Computed values

the transition state of the gas-phase ligand exchange W(CH3)6 + Zn(C2H5)2 → W(C2H5)(CH3)5 + Zn(C2H5)(CH3) (singlet path, step 1 of 2) was studied in ωB97X-D3(BJ), where its d(Zn–C) for the bond formed by the reaction equals 2.67 Å and its zinc-carbon bond order from Mayer analysis for the bond that the reaction forms equals 0.11.